First-principles data

When the neutral Au vacancy (site 2 of 3) in tetragonal Au6 Si1 (P4/mmm) (supercell size: 28 atoms) is calculated with HSE06 hybrid DFT, the density of states within about 0.4 eV of the Fermi energy is 0.280 states/eV per atom. When the neutral P vacancy (next to 2 Al and 2 Ga) in monoclinic Al2 As1 Ga1 P2 (Cm) (36-atom supercell, referenced to the pure elements) is calculated with DFT-LDA (remark: doubtful: it includes the strain energy of another functional's geometry), the defect formation enthalpy ΔH<sub>f</sub> is 3.9 eV. We ran r²SCAN+SOC on a (100)-oriented surface of tetragonal Cs2 Sn1 Te4 Zn1 (I-42m) (13.5 Å thick film) and found that its E<sub>vac</sub> − E<sub>CBM</sub> is 3.8 eV. When the neutral Ti vacancy in rhombohedral C3 Nb5 Ti1 (R3) (supercell size: 36 atoms) is calculated with DFT (PBEsol), the density of states within about 0.4 eV of the Fermi energy is 0.631 states/eV per atom. When tetragonal Hf2 Ir1 Mn1 (P4/mmm) is calculated with r2SCAN meta-GGA, the formation energy from the elements is -0.6 eV per atom. When tetragonal Ir4 Ni5 (I4/mmm) is calculated with LDA (VWN), the density of states within about 0.4 eV of the Fermi energy is 1.469 states/eV per atom. We ran DFT-LDA on a (110)-oriented surface of tetragonal O4 Pt1 Sn1 (I4<sub>1</sub>md) (11.6 Å thick film) and found that its E<sub>vac</sub> − E<sub>CBM</sub> is 6.8 eV. We ran r2SCAN meta-GGA on the neutral Mg vacancy (next to 8 Ca and 6 Mg) in monoclinic Al1 Ca3 Mg2 (P2/m) (supercell size: 48 atoms) and found that its density of states within about 0.4 eV of the Fermi energy is 0.654 states/eV per atom. We ran HSE06 hybrid DFT on a (010)-oriented surface of monoclinic Se5 Y6 Zn1 (C2/m) (6.1 Å thick film) and found that its theoretical VBM–CBM gap is 0.0 eV. When a (11-20)-oriented surface of hexagonal As1 Be1 Li1 (P6<sub>3</sub>mc) (9.6 Å thick film) is calculated with r2SCAN meta-GGA, the E<sub>vac</sub> − E<sub>CBM</sub> is 3.1 eV. When neutral Cd on the Pb site (site 3 of 4) in monoclinic Cd3 Pb4 S7 (Cm) (42-atom supercell, referenced to the pure elements) is calculated with r²SCAN+rVV10 (remark: doubtful: it includes the strain energy of another functional's geometry), the defect formation enthalpy ΔH<sub>f</sub> is 0.0 eV. We ran vdW-DF2 on cubic Al1 Fe2 Si1 (Pm-3m) and found that its density of states within about 0.4 eV of the Fermi energy is 0.836 states/eV per atom. When the neutral Sn vacancy in tetragonal Nb2 Sn1 Ti1 (P4<sub>2</sub>/mmc) (supercell size: 32 atoms) is calculated with r2SCAN meta-GGA, the mean outward relaxation of the nearest neighbours around the defect is -0.035 Å and the displacement d<sub>max</sub> of the most displaced host atom is 0.057 Å. We ran DFT-LDA on orthorhombic Al3 V2 (Cmcm) and found that its density of states within about 0.4 eV of the Fermi energy is 0.869 states/eV per atom. When a (110)-oriented surface of cubic Co1 Ga1 Ir1 Sc1 (F-43m) (10.7 Å thick film) is calculated with PET-OMat-S (machine-learned potential), the E<sub>surf</sub> is 1.6 J m-2. When substitutional I on the Te site (site 2 of 4) in monoclinic S2 Sb6 Te7 (C2/m) (1/21 substitution) is calculated with HSE06 hybrid DFT, the theoretical energy gap between occupied and unoccupied states is 0.000 eV. When triclinic O5 Sb2 V1 (P-1) is calculated with r2SCAN meta-GGA, the maximum local spin moment is 0.997 μ_B. We ran DFT (PBEsol) on substitutional Cu on the Si site in orthorhombic Ba2 Ga3 Si1 (Fmmm) (1/4 substitution) and found that its density of states within about 0.4 eV of the Fermi energy is 0.596 states/eV per atom. When tetragonal Bi2 U1 (P4/nmm) is calculated with PET-OMat-S (machine-learned potential) (remark: not the ground state), the formation energy from the elements is 0.1 eV per atom. In the lab, Bi2 U1 (P4/nmm) shows a formation enthalpy of -102.5 kJ/mol (298 K). When a slab cut parallel to the (10-10) plane of Ag1 Sc6 Zr2 (around 15 Å in thickness, indices relative to the ordered structure's axes, outermost Sc exchanged for Hf) is calculated with DFT (PBEsol), the density of states within about 0.2 eV of the Fermi energy is 1.548 states/eV per atom. When the (001) surface of Ti2Ga (Cmcm) (9.1 Å film) is calculated with r2SCAN meta-GGA, the density of states within about 0.2 eV of the Fermi energy is 1.352 states/eV per atom. We ran PET-MAD-S 1.6 (machine-learned potential) on tetragonal Ir1 Rh2 Ti1 (P4/mmm) and found that its mean atomic volume is 14 Å³ per atom. When monoclinic As2 Sb2 Se1 Te2 (P2<sub>1</sub>/m) is calculated with PET-MAD-S 1.6 (machine-learned potential) (remark: doubtful: it includes the strain energy of another functional's geometry), the formation energy from the elements is 0.0 eV per atom. We ran DFT (PBEsol) on a (001)-oriented surface of monoclinic F6 Na3 Sc1 (P2<sub>1</sub>/c) (8.1 Å thick film) and found that its E<sub>surf</sub> is 0.4 J m-2. When a slab cut parallel to the (001) plane of Fe2 Pt1 (with a thickness of about 11 Å) is calculated with r2SCAN meta-GGA, the theoretical VBM–CBM gap is 0.0 eV. We ran DFT (PBEsol) on tetragonal Mg3 Ni4 Sc1 (P4/mmm) and found that its lowest ω<sub>opt</sub>(Γ) (< 0 if imaginary) is 95.17 cm⁻¹. When β1-Cu<sub>3</sub>Al (Fm-3m) is calculated with MS-B86bl, the density of states within about 0.4 eV of the Fermi energy is 0.264 states/eV per atom. We ran r²SCAN+SOC on neutral Pt on the Ti site (6-fold site) in hexagonal Ge2 Pt1 Ti6 (P-62m) (supercell size: 27 atoms) and found that its density of states within about 0.4 eV of the Fermi energy is 0.875 states/eV per atom. We ran SCAN+rVV10 on a slab cut parallel to the (010) plane of Hf1 In2 (t ≈ 14 Å, outermost In atoms replaced with Sn) and found that its density of states within about 0.2 eV of the Fermi energy is 0.432 states/eV per atom. We ran DFT (PBEsol) on a (100)-oriented surface of tetragonal As1 Sc1 Sr1 (P4/nmm) (19.1 Å thick film) and found that its density of states within about 0.2 eV of the Fermi energy is 0.860 states/eV per atom. When monoclinic Mo1 Te8 W3 (Pm) is calculated with r²SCAN+D3(BJ), the mean atomic volume is 26 Å³ per atom. We ran DFT (PBEsol) on orthorhombic C5 Si3 W2 (Imm2) and found that its theoretical VBM–CBM gap is 0.0 eV.